Computed values

## LiCdBS3 [Cc]
r2SCAN+rVV10 results
theoretical least direct gap: 3.41 eV

## Rb2Si4O9 [P-1]
DFT (r2SCAN) results
theoretical least direct gap: 5.16 eV

## hafnium titanate (HfTiO4) [P-1]
r2SCANh results
theoretical least direct gap: 4.72 eV
theoretical band gap with spin-orbit coupling: 4.60 eV
density: 7.46 g/cm³
energy above competing phases: 16 meV/atom
observed: HfTiO4 (Pbcn): density = 7.21 g/cm³; HfTiO4 (orthorhombic, Pbcn): optical gap = 3.42 eV (film, as deposited, indirect allowed transition, XPS Hf:Ti 0.48:0.52, optical absorption)

## YGe2Si6O [R-3m]
hybrid DFT (HSE06) results
theoretical least direct gap: 1.81 eV

## DyCu2BS4 [P3_121]
hybrid DFT (HSE06) results
remark: 4f levels left out
theoretical least direct gap: 2.01 eV

## WO2 [P21]
hybrid DFT (HSE06) results
theoretical least direct gap: 1.36 eV
density: 11.07 g/cm³
energy above competing phases: 6 meV/atom
observed: WO2 (P21/c): density = 10.8 g/cm³

## KReO4 [I41/amd]
hybrid DFT (HSE06) results
theoretical least direct gap: 5.82 eV

## Zr3Ta2O11 [C2]
hybrid DFT (HSE06) results
theoretical least direct gap: 5.03 eV